Fe4 Hf1 Pd1 (F$\bar{4}$3m)
functional: LAK
magnetization M: 1.60 μ_B/atom

H4FeO2Br2 (C2/m), spins parallel
functional: r²SCAN
magnetization M: 0.44 μ_B/atom

Br3 Cl3 Fr2 Ni2 (R$\bar{3}$m)
functional: HSE
magnetization M: 0.40 μ_B/atom

Co2Sn3 (P-4c2), +1% biaxial strain in the (001) plane
functional: GGA-PBEsol
remark: doubtful
magnetization M: 0.21 μ_B/atom

Ba4ZrSn2RuO12 (R-3m)
functional: BEEF-vdW
magnetization M: 0.10 μ_B/atom

TiTe$_3$ (titanium tritelluride) (P4/mmm)
functional: PBEsol+SOC
magnetization M: 0.49 μ_B/atom

Al5 Co2 Ni2 Ru1 (P4mm), -1.5% uniaxial strain parallel to [001]
functional: GGA-PBEsol
magnetization M: 0.02 μ_B/atom

FePt2Ni (P4/mmm), +0.75% biaxial strain in the (001) plane
functional: WC
magnetization M: 1.20 μ_B/atom

Co7 Mn1 (P4/mmm)
functional: r²SCAN
magnetization M: 1.51 μ_B/atom

Cr2 Mn1 O8 Ti1 (Cm)
functional: HSE
magnetization M: 0.58 μ_B/atom

Co3 Mo4 Ni1 Rh8 (Cm), (010) in-plane biaxial strain of -1%
functional: GGA-PBEsol
magnetization M: 0.13 μ_B/atom

Co2 Mo1 Ru3 (P$\bar{6}$m2)
functional: vdW-DF-C09
magnetization M: 0.35 μ_B/atom